Calculated properties

Formula & System & Functional & Remark & Result \\
\hline
adsorbed cyclo[C(C(C)$_{2}$)CCC(CH$_{3}$)(O)CHCH] on the Ru(10$\bar{1}$1) surface & - & optB88-vdW//rev-vdW-DF2 & the same calculation in rev-vdW-DF2 missed its lab check & formation energy (against CH4(g), H2O(g) and H2(g)) 10.63 eV \\
SiH on Br-precovered Mo(110) (6.2 Br/nm²) & 1.12 nm² cell & RPBE//rev-vdW-DF2 & the same calculation in rev-vdW-DF2 missed its lab check on clean surfaces & formation energy (against SiH4(g) and H2(g)) -0.58 eV; change in adsorption energy from the clean surface (positive if weaker) 0.62 eV \\
CCO/Ir(111) adsorption system & - & r²SCAN+rVV10//rev-vdW-DF2 & the same calculation in rev-vdW-DF2 missed its lab check & formation energy (against CH4(g), H2O(g) and H2(g)) 3.04 eV \\
O interstitial defect in amorphous InGaZnO$_{4}$, cooling rate = 270 K/ps & at a site where it rests at charge 0 as a peroxide ion, with O bonded to Ga at 2.10 Å, In at 2.19 Å, Ga at 2.28 Å, and O bonded to In at 2.22 Å, In at 2.24 Å, Fermi level at the conduction band minimum, against ½O2 & HISS & a learned potential made the glass; not checked against measurements, and a related check on crystals missed; one site in one model; includes a lasting rearrangement of the glass & formation energy (charge -2) -2.14 eV \\
CHC/Rh(111) adsorption system & - & rev-vdW-DF2 & this method missed its lab check & formation energy (against CH4(g) and H2(g)) 2.44 eV \\